DFT results

Crystal; Symmetry; Theory; Remark; Result
potassium magnesium nickel fluoride (K₂MgNiF₆); P4/mmm; r²SCAN+U shifted to the HSE06 gap; -; "refractive index at long wavelengths 1.46; electronic permittivity 2.14; refractive index at 589 nm 1.47; birefringence at long wavelengths 0.010; birefringence at 589 nm 0.011; Abbe number 90"
Y-Ni-Al compound Y₂NiAl₇; I4₁md; r2SCAN; -; resistivity times mean free path along worst axis 36.0 ×10⁻¹⁶ Ω m²
YPd2Pt3; P6/mmm; r2SCAN; -; volume 18 Å³ per atom
EuGeTeO₆; P312; r2SCAN; -; "nearest neighbours (Ge–O) 1.91 Å; nearest neighbours (Te–O) 1.95 Å; nearest neighbours (Eu–O) 2.50 Å"
Ca2YCu4Ge4; Immm; r2SCAN; -; bulk modulus 88 GPa
Sc-Fe-Co compound Sc₆Fe₂Co; Immm; r2SCAN; -; volume 19 Å³ per atom
francium potassium hydride (Fr₅KH₆); C2/m; HSE06; -; calculated band gap 2.9 eV
Ta4Nb2In3C3; C2/c; r2SCAN; -; "plasma frequency 4.02 eV; rms Fermi velocity 4.91 ×10⁵ m/s; resistivity times mean free path 16.1 ×10⁻¹⁶ Ω m²; lowest plasma frequency 2.84 eV; highest plasma frequency 4.50 eV; resistivity times mean free path along best axis 13.2 ×10⁻¹⁶ Ω m²"
Zr-Fe-Au compound Zr₃FeAu; Fmmm; r2SCAN; -; resistivity times mean free path along worst axis 35.3 ×10⁻¹⁶ Ω m²
palladium platinum boride (Pd₂Pt₅B₂); P1̄; r2SCAN; -; "interband ε2 (0.5 eV) 111; interband ε2 (0.75 eV) 54; interband ε2 (1 eV) 36; interband ε2 (1.25 eV) 27; interband ε2 (1.5 eV) 22; interband ε2 (2 eV) 16"
Ir2InGa; P4/mmm; r2SCAN; metallic, and in good metals electrons carry most of the heat; "electronic thermal conductivity by Wiedemann Franz at 300 K (PBEsol) 110 W/(m K); bulk over shear modulus 2.68; longitudinal sound speed 4.60 km/s; transverse sound speed 2.30 km/s; mean sound speed 2.58 km/s; Debye temperature 309 K; minimum lattice thermal conductivity 0.83 W/(m K)"
K₂CaSi₂O₅(CO₃); P6₃22; r2SCAN; -; "quadrupole coupling size (Ca) 2.32 MHz; highest NQR line (Ca) 0.498 MHz; field gradient Vzz (Si) -3.94 ×10²¹ V/m²; field gradient's asymmetry (Si) 0.00; field gradient Vzz (C) 3.22 ×10²¹ V/m²; field gradient's asymmetry (C) 0.00"